DFT results

monoclinic zirconium oxide in P2_1/c, no. 14, defect pair of Sr on the Zr site and Si on the Zr site, charge -1, spin 1/2, about C1 symmetry, nucleus: Sr with 8 O at 2.27 to 3.05 Å, part of the defect, 4.59 Å from the atom with the most spin / HSE (remark: this charge is never the stable one) / electric quadrupole coupling constant of strontium-87 91.6 MHz / asymmetry of the EFG tensor 0.87 / integrated spin magnetization in the atom's Voronoi volume 0.006 electrons / s contribution to the site's PAW-sphere spin magnetisation 0.001 electrons / PAW-sphere p spin population of the atom 0.002 electrons / atomic d spin population ρ_d (PAW sphere) 0.004 electrons
monoclinic gallia, Sr on the Ga site, charge +1, spin 1, on the Ga site with 6 O at a mean 2.00 Å, about Cs symmetry, nucleus: Sr with 7 O at 2.25 to 2.87 Å, part of the defect, 2.39 Å from the atom with the most spin / r²SCAN on HSE06 geometries (remark: a lower, rearranged state exists) / electric quadrupole coupling constant of strontium-87 -81.0 MHz / integrated spin magnetization in the atom's Voronoi volume 0.019 electrons
antiferrodistortive strontium titanium oxide, Ag on the Ti site, charge -1, spin 1, about C1 symmetry, nucleus: Sr with 12 O at 2.60 to 2.98 Å, 3.37 Å from the atom with the most spin, mean of 4 alike / HSE (remark: some of the distortion may be the host's own) / electric quadrupole coupling constant of strontium-87 -8.22 MHz / asymmetry of the EFG tensor 0.67 / integrated spin magnetization in the atom's Voronoi volume -0.002 electrons / s contribution to the site's PAW-sphere spin magnetisation -0.001 electrons / atomic d spin population ρ_d (PAW sphere) -0.001 electrons